Formula; Space group; Functional; Enthalpy of formation [eV atom⁻¹]
Zr3Nb2MoN6; P3m1; r2SCAN; -1.4